Computed values

- kirschsteinite (FeCaSiO4): PBE+U ΔE_f -2.92 eV per atom
- rutile (TiO2): SevenNet-0 (machine-learned potential) energy difference ΔE with respect to the C2/m phase 41.30 meV atom⁻¹